Calculated properties

Compound  Space group  Theory  Result  measured
alpha-quartz germanium dioxide  P3_121  GW (G0W0@r2SCAN)  theoretical minimum direct band gap 6.78 eV; quasiparticle weight at the valence band maximum 0.79; renormalisation factor Z at the conduction-band minimum 0.85; bandgap calculated with spin–orbit coupling (SOC) 6.70 eV; theoretical smallest direct gap including spin–orbit coupling (SOC) 6.78 eV  band gap 6.6 eV (hexagonal, quartz type)
orthorhombic CsLiThSe3  Cmcm  DFT-HSE06  theoretical minimum direct band gap 3.19 eV; bandgap calculated with spin–orbit coupling (SOC) 3.16 eV; theoretical smallest direct gap including spin–orbit coupling (SOC) 3.18 eV  -
orthorhombic Na2VBr2Cl2  Cmmm  DFT-HSE06  theoretical minimum direct band gap 4.33 eV  -
rhombohedral Cs2K2ZnBi2  R-3m  DFT-HSE06  theoretical minimum direct band gap 1.30 eV; bandgap calculated with spin–orbit coupling (SOC) 0.82 eV; theoretical smallest direct gap including spin–orbit coupling (SOC) 0.84 eV  -